With rev-vdW-DF2//r²SCAN+rVV10, we obtain for the etch step (*O)2(*SiH)SiH + HCl(g) → (*O)(*SiH)SiHCl + *OH (HCl breaking the Si-O back bond; O inserted in two of its back bonds) on H-terminated Si(100)-(2×1) (one H per dimer atom) (1.18 nm² cell) (remark: not checked against measurements) an energy change on adsorption of the intact reactant (negative if bound) of -0.29 eV and a ΔE_rxn from isolated reactants to product of -0.23 eV.